First-principles data

Bi2Te3, 2D sheet by DFT (PBE) -> E_vac − E_CBM 4.51 eV
Y2Pt2SiTe [R3m, rhombohedral] by DFT (PBE) -> D(E) averaged from about 0.4 eV below to about 0.4 eV above EF 0.092 states/eV per atom
CdNiTi2O6 [R3], Bi substituting for Cd, 1 in 4 by DFT (PBE) -> ΔE_sub 0.65 eV
SiO2, (010) film, about 9 Å thick by DFT (PBE) -> theoretical Eg (direct) 1.621 eV
ThPb(11-20) surface [R-3m, rhombohedral], 5.2 Å slab by DFT (r2SCAN) -> average nearest-neighbour interatomic distance 3.327 Å, separation of the film's two opposite outermost atomic planes 3.298 Å, shortest nearest-neighbor distance 3.276 Å
NaAlSi(100) surface [P4/nmm, tetragonal], 10.2 Å slab by DFT (LDA) -> surface energy per unit area 0.75 J m⁻²
Al2InGaTe3Se(010) surface [Immm, orthorhombic], 14.6 Å slab by DFT (PBEsol) -> workfunction 4.12 eV
rhombohedral Sb, Te substitutional (TeSb), substitution level 1/32 by DFT (LDA) (remark: doubtful) -> D(E) averaged from about 0.4 eV below to about 0.4 eV above EF 0.283 states/eV per atom